GaO32RaSc15Zn7 in Cm
functional: r2SCANh
formation energy per atom: -3.16 eV atom⁻¹

AgBa4GeHgSb in P4/mmm, neutral v_Ag defect
functional: r2SCAN
vacancy-induced change in total magnetic moment: 0.00 Bohr magnetons

Ca2Sc2O5 in Pnma
functional: r2SCAN
net magnetization: 0.00 Bohr magnetons per atom

dithallium selenide (Tl2Se) in P-3m1
functional: r2SCAN+rVV10
atomic volume: 31.5 Å³/atom

As3Ca2Mn2NaO12 in I4_1/acd, neutral v_O defect, oxygen chemical potential at its upper limit
functional: r2SCAN+U
formation energy: 2.91 eV

Fe6MgSn6 in Immm
functional: r2SCAN
formation energy per atom: 0.07 eV atom⁻¹

F22Nb4Xe in P1
functional: r2SCAN+rVV10
formation energy per atom: -3.05 eV atom⁻¹

Au2Cd4Hg2Pt3 in Cmmm
functional: r2SCAN
ρ_calc: 15.00 g cm⁻³
signed distance to the hull of all other phases (positive above): 75 meV atom⁻¹
cohesion energy: 2.85 eV atom⁻¹
D(EF): 0.31 per eV per atom

Hf3BO in Pnma, (101) surface
functional: r2SCAN
specific surface energy: 2.29 J/m²

(11-20)-oriented CoNiSi2 surface in R3, spin-restricted
functional: r2SCAN
specific surface energy: 1.53 J/m²

NiPt2 in Pnma, neutral Ni vacancy
functional: r2SCAN
vacancy-induced change in total magnetic moment: -1.39 Bohr magnetons

Cs8(NO2)(N3)7 in Pc
functional: r2SCAN
formation energy per atom: -0.29 eV atom⁻¹

HfGeO4 in C2
functional: HSE06
computed smallest direct band-gap energy Eg,dir: 4.88 eV
computed SOC-corrected band gap: 4.87 eV

C8Lu3Nb6 in P-31m
functional: r2SCAN
G-modulus: 149 GPa
elastic modulus: 363 GPa

Cd6Cs4OS7 in P1
functional: r2SCANh
formation energy per atom: -1.10 eV atom⁻¹

AgCuPd2 in R-3m
functional: r2SCAN
net magnetization: 0.00 Bohr magnetons per atom

(021)-oriented Ca9Na2O4Sn3 surface in Cmmm
functional: r2SCAN+rVV10
specific surface energy: 0.98 J/m²

Sn2SbSe6 in P-31m
functional: r2SCAN+rVV10
atomic volume: 26.6 Å³/atom

Ge3Hf2Sb2TeZr in P4/nmm
functional: r2SCAN+rVV10
computed energy band gap: 0.00 eV

AlCaO4Pr in I4mm
functional: r2SCAN
ρ_calc: 5.44 g cm⁻³
signed distance to the hull of all other phases (positive above): 18 meV atom⁻¹

AcRh2Ge2 in I4/mmm, no spin
functional: r2SCAN
atomic volume: 19.8 Å³/atom

rock-salt cobaltous oxide
functional: r2SCAN
net magnetization: 0.00 Bohr magnetons per atom

GeS3Sn2 in Pnma
functional: HSEsol
computed smallest direct band-gap energy Eg,dir: 1.35 eV
computed SOC-corrected band gap: 1.01 eV
ρ_calc: 5.00 g cm⁻³

CuNa3O2 in Ibam
functional: r2SCAN
compression modulus: 57 GPa